When Al(CH3)3 adsorbed on Al/Cu-terminated η2-CuAl(001) (axes b < c < a) is calculated with rev-vdW-DF2 (remark: this method missed its lab check on binding energies), the ΔG_ads (harmonic approximation, 200 °C, 10 Pa) is 0.16 eV, the ΔG_ads (harmonic approximation, 300 °C, 10 Pa) is 0.45 eV and the ΔG_ads (harmonic approximation, 400 °C, 10 Pa) is 0.73 eV.
When SiF₂ adsorbed on tetragonal MoSi₂(110) with mixed Mo/Si termination is calculated with optB88-vdW//rev-vdW-DF2 (remark: the same calculation in rev-vdW-DF2 missed its lab check on binding energies), the ΔG_ads (harmonic approximation, 200 °C, 10 Pa) is -0.84 eV, the ΔG_ads (harmonic approximation, 300 °C, 10 Pa) is -0.59 eV and the ΔG_ads (harmonic approximation, 400 °C, 10 Pa) is -0.36 eV.
When HMe-amd adsorbed on Al/Cu-terminated θ-CuAl2(101) (HMe-amd: N,N'-dimethylacetamidine) is calculated with r2SCAN+rVV10//rev-vdW-DF2 (remark: the same calculation in rev-vdW-DF2 missed its lab check on binding energies), the ΔG_ads (harmonic approximation, 200 °C, 10 Pa) is -0.39 eV, the ΔG_ads (harmonic approximation, 300 °C, 10 Pa) is -0.12 eV and the ΔG_ads (harmonic approximation, 400 °C, 10 Pa) is 0.15 eV.
We ran r2SCAN+rVV10//rev-vdW-DF2 on C₂H₄* on Al-terminated D0₂₃ (tI16) ZrAl₃(110) (remark: the same calculation in rev-vdW-DF2 missed its lab check on binding energies) and found that its ΔG_ads (harmonic approximation, 200 °C, 10 Pa) is 0.13 eV, its ΔG_ads (harmonic approximation, 300 °C, 10 Pa) is 0.38 eV and its ΔG_ads (harmonic approximation, 400 °C, 10 Pa) is 0.63 eV.
When AlH(CH₃)Cl adsorbed on the (101̄1) facet of Ni₂Al₃ with Al as the terminating layer is calculated with rev-vdW-DF2 (remark: this method missed its lab check on binding energies), the ΔG_ads (harmonic approximation, 200 °C, 10 Pa) is -0.95 eV, the ΔG_ads (harmonic approximation, 300 °C, 10 Pa) is -0.68 eV and the ΔG_ads (harmonic approximation, 400 °C, 10 Pa) is -0.41 eV.